DFT results

PBEsol on HSE06 bands + SOC predicts that Ga2AlPAs2 in P3m1 (at 4 GPa) has an electron mobility at 300 K (mean over directions) of 324.8 cm²/(V s), an electron mobility at 300 K (in the basal plane) of 336.7 cm²/(V s), an electron mobility at 300 K (along c) of 300.9 cm²/(V s), a hole mobility at 300 K (mean over directions) of 574.6 cm²/(V s), a hole mobility at 300 K (in the basal plane) of 783.9 cm²/(V s) and a hole mobility at 300 K (along c) of 156.0 cm²/(V s).